{"compound": "HfPtS2Se2", "space_group": "P-3m1", "system": "Sb on the Se site (Sb(Se)), site fraction 1/8", "method": "MS0", "M_tot per cell [μB]": 1, "maximum spin magnetic moment on a single atom [μB]": 0.296}
{"compound": "3R-CuInO2", "system": "Bi on the Cu site (Bi(Cu)), site fraction 1/7", "method": "PBEsol+SOC", "M_tot per cell [μB]": 0.008, "maximum spin magnetic moment on a single atom [μB]": 0.001}
{"compound": "BaHBr2", "space_group": "P2/m", "system": "neutral missing H atom (v(H)), calculated in a cell of 32 atoms", "method": "PBEsol+SOC", "M_tot per cell [μB]": 0.998, "maximum spin magnetic moment on a single atom [μB]": 0.349, "magnitude of the largest atomic orbital magnetic moment [μB]": 0.001}
{"compound": "Zn3GaAlN4", "space_group": "Cc", "system": "neutral antisite Zn on the Ga sublattice (Zn(Ga)), calculated in a cell of 36 atoms", "method": "r²SCAN", "M_tot per cell [μB]": 1, "maximum spin magnetic moment on a single atom [μB]": 0.310}
{"compound": "AcYTl2Se4", "space_group": "P2/m", "system": "Hg substituting for Tl (site 1 of 2), 1 in 8", "method": "r²SCAN", "remark": "doubtful", "M_tot per cell [μB]": 1}
{"compound": "Li2MnSnSe4", "space_group": "I-4", "system": "neutral Se interstitial (Se(i)), calculated in a cell of 32 atoms", "method": "DFT-LDA", "M_tot per cell [μB]": 0.000, "maximum spin magnetic moment on a single atom [μB]": 4.058}
{"compound": "GaAl3As4", "space_group": "P3m1", "system": "neutral As vacancy (site 4 of 8), 64-atom cell", "method": "HSE", "remark": "doubtful", "M_tot per cell [μB]": 0.500, "maximum spin magnetic moment on a single atom [μB]": 0.041}
{"compound": "cubic RbCdF3", "space_group": "Pm-3m", "system": "Ag on the Cd site (Ag(Cd)), site fraction 1/7", "method": "r²SCAN", "M_tot per cell [μB]": 1, "maximum spin magnetic moment on a single atom [μB]": 0.559}